Q: What does r2SCAN give for SrPtSi2 (space group Cmcm)?
A: The PDOS(EF) of strontium 4d orbitals per eV per atom of Sr is 0.38, the PDOS(EF) of platinum 5d orbitals per eV per atom of Pt is 0.25 and the PDOS(EF) of silicon 3p orbitals per eV per atom of Si is 0.35.

Q: What does r2SCAN give for GaCrMn2 (space group #123)?
A: The PDOS(EF) of manganese 3d orbitals per eV per atom of Mn is 0.34, the PDOS(EF) of chromium 3d orbitals per eV per atom of Cr is 0.78, the PDOS(EF) of gallium 4s orbitals per eV per atom of Ga is 0.097 and the PDOS(EF) of gallium 4p orbitals per eV per atom of Ga is 0.24.